Computed values

formula	case	method	remark	result
SnO2 (P42/mnm) with S on 2.08% of the O sites (1.1×10²¹ cm⁻³)	periodic array of neutral dopants, at the undoped r2SCAN lattice, site symmetry m, no spin-orbit coupling	LAK on r2SCAN geometries	not checked against measurements; another form is close in energy, and other methods may prefer it	ratio of doped to pristine conduction band velocity where EF would lie with one electron per dopant, corrected for the array's zone folding 1; Bloch character of the unfolded conduction band at the filling level for one electron per dopant atom 96 %; proportion of conduction-band wavefunction weight on S sites at EF assuming one electron per dopant 1.5 %; projected weight of the undoped conduction band on the atom to be replaced, at the level one electron per dopant would reach 0.9 %
heavily aluminum-doped 3C-SiC (F-43m) with 1.56% carbon-site substitution (7.6×10²⁰ cm⁻³)	neutral dopants in a periodic supercell, undoped r2SCAN lattice parameters, without SOC	r²SCAN	not checked against measurements	band velocity relative to the undoped band's (corrected for the array's band folding, valence band, at the level that one hole per dopant would reach) 0.86; surviving spectral weight of the unfolded band (VB, at the energy for 1 hole/dopant) 80 %; share of the band on Al (valence band, at the level that one hole per dopant would reach) 0.5 %; share of the band on the replaced atom before doping (valence band, at the level that one hole per dopant would reach) 1.1 %
InGaZnO₄ (space group R3m) doped with 1.4×10²¹ cm⁻³ Al on 11.1% of the In sites	gallium and zinc occupying different crystal layers, neutral dopant superlattice, r2SCAN cell parameters of the undoped host, SOC excluded	LAK on r2SCAN geometries	not checked against measurements	ratio of doped to pristine conduction band velocity where EF would lie with one electron per dopant, corrected for the array's zone folding 0.99; Bloch character of the unfolded conduction band at the filling level for one electron per dopant atom 98 %; proportion of conduction-band wavefunction weight on Al sites at EF assuming one electron per dopant 0.7 %; projected weight of the undoped conduction band on the atom to be replaced, at the level one electron per dopant would reach 2.9 %
β-Ga2O3 (C2/m) with Ge on 1.67% of the Ga sites (6.3×10²⁰ cm⁻³)	periodic array of neutral dopants, site beside 4 O, at the undoped r2SCAN lattice, site symmetry m, no spin-orbit coupling	TASK on r2SCAN geometries	not checked against measurements; another form is close in energy, and other methods may prefer it	Fermi-surface band velocity as a fraction of the undoped band's, corrected for folding by the dopant superlattice 1; band-unfolding weight on the Fermi surface 96 %; Ge character of the band at the Fermi surface 2.9 %; projected weight of the undoped band on the atom to be replaced, at the Fermi surface 0.9 %